Calculated properties

Formula, Symmetry, Theory, Remark, Result
Ni3Ge2, R-3m, "r²SCAN, harmonic", -, top of the phonon spectrum by r2SCAN 353 cm⁻¹; lowest phonon among the waves that double the cell (negative if imaginary) by r2SCAN 67 cm⁻¹; ratio of the lowest phonon gap's upper edge to its lower (1 if there is no gap) by r2SCAN 1; root-mean-square displacement of Ge along one axis at 0 K by r2SCAN 0.0391 Å; mean frequency of Ge's vibrations by r2SCAN 175 cm⁻¹; mean force constant of Ge by r2SCAN 147 N/m
Lu6RhBi2, P-62m, r2SCAN meta-GGA, -, magnetic moment 0.3 μB/atom
Pb4SnTeS4, R3m, HSE06+D3, -, computed least direct gap 0.50 eV; density 7.61 g/cm³; energy above competing phases 30 meV/atom
barium magnesium fluoride, Cmc21, DD-r²SCANH with spin-orbit coupling, -, excess of the least direct gap over the band gap by DD-r2SCANH 0.00 eV
Si7C, P-43m, HSE06 hybrid DFT, -, volume 17 Å³/atom
ScAu3, Pmmn, "r²SCAN, from the Fermi surface", -, mean plasma frequency 4.80 eV
Bi4Te5Se, R-3m, r²SCAN+rVV10, -, shear modulus 19 GPa; Young's modulus 46 GPa
(112)-oriented Cu2BeGeTe4 surface, I-4, r2SCAN meta-GGA, may be polar, surface energy 0.4 J/m2